First-principles data

At the DD-RSH-CAM level, a C-on-O substitution (C_O) in ferroelectric orthorhombic zirconium dioxide (4a site, nearest neighbours 3 Zr + 1 O, d_avg = 2.23 Å) shows a nearest-neighbour C–O distance, charge state 0 of 1.51 angstrom, a distance of the C atom from the lattice site, charge 0 of 0.57 angstrom, a nearest-neighbour C–Zr distance, charge state -2 of 2.08 angstrom and a distance of the C atom from the lattice site, charge -2 of 0.45 angstrom. At the DD-RSH-CAM level, a C-on-O substitution (C_O) in ferroelectric lithium tantalate in R3c shows a nearest-neighbour C–O distance, charge state +4 of 1.27 angstrom, a distance of the C atom from the lattice site, charge +4 of 1.62 angstrom, a nearest-neighbour C–Ta distance, charge state -2 of 1.89 angstrom and a distance of the C atom from the lattice site, charge -2 of 0.13 angstrom.